Simulation summary

rhombohedral NiRuTa₂Si₂ (space group R3m, no. 160), neutral silicon vacancy defect (VSi) (4-fold site), 24-atom cell, chemical potentials of the pure elements
functional: DFT-LDA
remark: doubtful: it includes the strain energy of another functional's geometry
E_form: 4.8 eV

(112̄0) rhombohedral Ni₅PdCo surface (space group R3m, no. 160), film 5.0 angstroms in thickness
functional: vdW-DF-C09
remark: doubtful: it includes the strain energy of another functional's geometry
specific surface energy: 2.9 J m-2

Ta3Sn (space group Pm-3n), Be substituting for Sn, 1 in 8
functional: r2SCAN+SOC
substitutional energy: 1.4 eV

(100) tetragonal Al₄RhY₂Ge₂ surface (space group I4/mmm, no. 139), film 4.2 angstroms in thickness
functional: SevenNet-0 (machine-learned potential)
specific surface energy: 1.1 J m-2

Pd3PtAu2Zn2 (space group I4mm)
functional: PET-OMat-S (machine-learned potential)
V/N: 16 Å³/atom

(100) tetragonal In₄ScN₅ surface (space group I4/m, no. 87), film 7.3 angstroms in thickness
functional: DFT (PBEsol)
remark: doubtful: the cells may differ in a second way, such as a distortion that only some of them made, so their differences needn't come from the stated change
specific surface energy: 1.0 J m-2

(001) monoclinic AgMgF₄ surface (space group P2₁/c, no. 14), film 8.1 angstroms in thickness
functional: TASK
DOS near EF (about ±0.2 eV): 0.750 states/eV per atom

monoclinic AlBa₂SiP (space group P2₁/m, no. 11)
functional: HSE06 hybrid DFT
shortest nearest-neighbor distance: 2.289 Å